Calculations on Sr₃SeS₂ (Immm) with r2SCAN+rVV10 yield a DOS effective mass md* of the conduction band of 0.97 m0, a 300 K effective density of conduction-band states NC of 2.4e+19 cm^-3, an energy distance from the lowest conduction band to the next of 0.63 eV, a hole effective mass of 0.88 m0, a hole DOS mass mdh of 1.1 m0 and a hole effective density of states (Nv) at 300 K of 2.8e+19 cm^-3.
With r²SCAN, we obtain for Ac(CN₂)F (Cmcm) a DOS effective mass md* of the conduction band of 0.83 m0, a 300 K effective density of conduction-band states NC of 1.9e+19 cm^-3, an energy distance from the lowest conduction band to the next of 1.10 eV, a hole effective mass of 0.92 m0, a hole DOS mass mdh of 1.0 m0 and a hole effective density of states (Nv) at 300 K of 2.7e+19 cm^-3.
With r²SCAN, we obtain for Na₂Ca₃NpS₆ (sodium calcium neptunium sulfide) (C2/m) a DOS effective mass md* of the conduction band of 7.4 m0, a 300 K effective density of conduction-band states NC of 5.1e+20 cm^-3, a gap to the next-higher conduction band in the same spin channel of 0.05 eV, a hole effective mass of 7.1 m0, a hole DOS mass mdh of 7.0 m0 and a hole effective density of states (Nv) at 300 K of 4.7e+20 cm^-3.
With r2SCAN+U, we obtain for Na₃Cd₂UO₆ (sodium cadmium uranium oxide) (C2/m) a DOS effective mass md* of the conduction band of 0.50 m0, a 300 K effective density of conduction-band states NC of 8.8e+18 cm^-3, a gap to the next-higher conduction band in the same spin channel of 0.92 eV, an energy of the opposite-spin conduction band minimum above the CBM of 0.02 eV, a hole DOS mass mdh of 31 m0 and a hole effective density of states (Nv) at 300 K of 4.3e+21 cm^-3.
Calculations on strontium lanthanum gallate (SrLaGaO₄) (I4mm) with r²SCAN yield a DOS effective mass md* of the conduction band of 0.72 m0, a 300 K effective density of conduction-band states NC of 1.5e+19 cm^-3, an energy distance from the lowest conduction band to the next of 1.27 eV, a hole effective mass of 2.5 m0, a hole DOS mass mdh of 7.7 m0 and a hole effective density of states (Nv) at 300 K of 5.3e+20 cm^-3.
With r2SCAN+rVV10, we obtain for C₁₅H₁₆O₅ (P1̄) a DOS effective mass md* of the conduction band of 7.5 m0, a 300 K effective density of conduction-band states NC of 5.1e+20 cm^-3, an energy distance from the lowest conduction band to the next of 0.03 eV, a hole effective mass of 19 m0, a hole DOS mass mdh of 13 m0 and a hole effective density of states (Nv) at 300 K of 1.2e+21 cm^-3.
Calculations on Tl3PrY2Te6 (C2/m) with r2SCAN+rVV10 yield a DOS effective mass md* of the conduction band of 2.4 m0, a 300 K effective density of conduction-band states NC of 9.5e+19 cm^-3, an energy distance from the lowest conduction band to the next of 0.06 eV, a hole effective mass of 0.22 m0, a hole DOS mass mdh of 0.22 m0 and a hole effective density of states (Nv) at 300 K of 2.6e+18 cm^-3.
Calculations on CsF2 (I4/mmm) with r²SCAN yield a DOS effective mass md* of the conduction band of 20 m0, a 300 K effective density of conduction-band states NC of 2.2e+21 cm^-3, a hole effective mass of 17 m0, a hole DOS mass mdh of 21 m0, a hole effective density of states (Nv) at 300 K of 2.4e+21 cm^-3 and an energy separation to the next valence band of the same spin of 0.00 eV.
With r2SCAN+rVV10, we obtain for CsNaSbCl6 (P312) a DOS effective mass md* of the conduction band of 8.5 m0, a 300 K effective density of conduction-band states NC of 6.2e+20 cm^-3, a gap to the next-higher conduction band in the same spin channel of 3.50 eV, a hole DOS mass mdh of 20 m0, a hole effective density of states (Nv) at 300 K of 2.2e+21 cm^-3 and an energy separation to the next valence band of the same spin of 1.70 eV.
With r2SCAN+U+rVV10, we obtain for MnGa2Br4Cl4 (C2/m) a DOS effective mass md* of the conduction band of 0.56 m0, a 300 K effective density of conduction-band states NC of 1e+19 cm^-3, a gap to the next-higher conduction band in the same spin channel of 0.47 eV, a hole effective mass of 4.8 m0, a hole DOS mass mdh of 5.7 m0 and a hole effective density of states (Nv) at 300 K of 3.4e+20 cm^-3.
With r2SCAN+U+rVV10, we obtain for TlPbMnBr₅ (thallium lead manganese bromide) (C2/c) a DOS effective mass md* of the conduction band of 1.7 m0, a 300 K effective density of conduction-band states NC of 5.7e+19 cm^-3, a gap to the next-higher conduction band in the same spin channel of 0.13 eV, a hole effective mass of 2.9 m0, a hole DOS mass mdh of 5.8 m0 and a hole effective density of states (Nv) at 300 K of 3.5e+20 cm^-3.
With r²SCAN, we obtain for Cs₂TlScF₆ (cesium thallium scandium fluoride) (Fm3̄m) a DOS effective mass md* of the conduction band of 3.3 m0, a 300 K effective density of conduction-band states NC of 1.5e+20 cm^-3, an energy distance from the lowest conduction band to the next of 0.25 eV, a hole effective mass of 1.4 m0, a hole DOS mass mdh of 3.2 m0 and a hole effective density of states (Nv) at 300 K of 1.4e+20 cm^-3.